Within DFT-PBEsol, a zinc-for-copper substitution (ZnCu) (site 2 of 2) in Ni3Cu3Sn2 [Pmm2, orthorhombic] (site fraction 1/12) is found to have a mean density of states in a window of roughly ±0.4 eV centred on EF of 0.527 states/eV per atom. A neutral Se vacancy in Na2SeO4 [Fddd] (28-atom cell, from the pure elements) was studied in DFT-PBE, where its ΔEf equals 10.58 eV. Within PET-OMat-S+D3(BJ) (machine-learned potential), Cd3Hg2Zn2Te7 [R3m, rhombohedral] is found to have a bulk modulus B0 of 41 GPa. A neutral arsenic vacancy defect (VAs) in Al2PAs [R3m, rhombohedral] (+4.5% equibiaxial strain in (0001) ∥ cubic {111}, supercell size: 28 atoms) was studied in PBEsol+D3(BJ), where its net magnetic moment of the simulation cell (spin only) equals 1 μ_B and its maximum spin magnetic moment on a single atom equals 0.054 μ_B. Within PBE+D3, neutral lithium in an interstitial position (Li_i) in GeSi2O6 [C2, monoclinic] (36-atom cell, μi = μi(pure element)) (remark: doubtful: it includes the strain energy of another functional's geometry) is found to have a ΔEf of -0.37 eV. A 2D form of SnPtS2Se2 [Pm, monoclinic] (2-layer stack) was studied in PBE+D3(BJ), where its cleavage energy equals 0.48 J m-2. The (111) surface plane of SrH2 [Fm-3m, cubic] (6.8 Å slab) was studied in DFT-PBE, where its surface energy σ equals 0.30 J m-2. A vanadium-for-titanium substitution in Pb2ZrTiO6 [P4mm, tetragonal] (site fraction 1/4) was studied in DFT (LDA), where its net magnetic moment of the simulation cell (spin only) equals 1 μ_B and its maximum spin magnetic moment on a single atom equals 0.951 μ_B. The (11-20) surface of Ga2AlP3 [P3m1] (5.8 Å film) was studied in DFT-PBEsol, where its conduction band minimum below the vacuum level equals 5.16 eV. Within DFT-r2SCAN, the (11-20) surface of InAuPdSn [P3m1] (4.2 Å film) is found to have a work function Φ of 4.42 eV. Within DFT-PBEsol, the (100) surface of AuPS4 [I-4] (16.4 Å film) (remark: doubtful: it includes the strain energy of another functional's geometry) is found to have a surface energy σ of -0.13 J m-2. Within PBE+SOC, a (101) slab of RuNi (thickness ≈ 8 Å, indexed as {111} in the underlying cubic cell, Cu substituted for the outermost Ni) is found to have a mean density of states in a window of roughly ±0.2 eV centred on EF of 1.317 states/eV per atom. Within DFT-PBE, the (11-20) surface plane of In3GaAlAs5 [R3m, rhombohedral] (8.4 Å slab) (remark: doubtful: it includes the strain energy of another functional's geometry) is found to have a surface energy σ of 0.49 J m-2. The (110) surface plane of Rh (6.7 Å slab) was studied in DFT (LDA), where its mean density of states in a window of roughly ±0.2 eV centred on EF equals 1.829 states/eV per atom. Within DFT (LDA), a zinc-for-aluminum substitution (ZnAl) in Li2AgAl [F-43m, cubic] (site fraction 1/8) is found to have a mean density of states in a window of roughly ±0.4 eV centred on EF of 0.327 states/eV per atom. A neutral gallium vacancy defect (VGa) in GaAl3O6 [R3, rhombohedral] (40-atom simulation cell) was studied in LAK, where its net magnetic moment of the simulation cell (spin only) equals 3 μ_B and its maximum spin magnetic moment on a single atom equals 0.579 μ_B. TiO2 [Cmmm] (under +3% of biaxial strain in the (110) plane) was studied in DFT-PBEsol, where its theoretical largest eigenvalue gap in the neighborhood of the Fermi level equals 1.757 eV and its theoretical energy of the lowest unoccupied state relative to the highest occupied state equals 1.757 eV. Experiment gives TiO2 (TiO2(B)) a band gap of 3.0 eV (n-type). LiNiSSe [P3m1, trigonal] was studied in DFT-PBE, where its theoretical band gap Eg equals 0.00 eV. An antimony-for-molybdenum substitution (SbMo) in 2H-MoSe2 (site fraction 1/8) was studied in r²SCAN+rVV10 (remark: doubtful: it includes the strain energy of another functional's geometry), where its substitution energy equals 4.79 eV. Rb3KHg2O4 [Amm2] was studied in DFT-PBEsol (remark: doubtful), where its hole effective mass (harmonic mean over directions) equals 2.189 m_e. Hf3WO8 [Cmmm] was studied in DFT-PBE, where its formation energy from the elements equals -2.92 eV/atom. Within DFT (LDA), the (11-20) surface of SnGe4Si [P3m1] (6.2 Å film, hydrogen-capped) is found to have an ionization potential (IP) of 4.69 eV. A neutral zinc vacancy defect (VZn) in Zn2Cd3S4Te [I-4m2, tetragonal] (30-atom cell, μi = μi(pure element)) was studied in DFT-PBEsol, where its ΔEf equals 3.34 eV. Within PET-OMat-S (machine-learned potential), a palladium-for-platinum substitution (PdPt) in Rb2PtCl4 [P4/mmm, tetragonal] (site fraction 1/4) is found to have a substitution energy of -0.30 eV.